Computed values

With HSE06, we obtain for MoSiP3O11 (space group R-3c) a calculated VBM–CBM gap of 4.38 eV.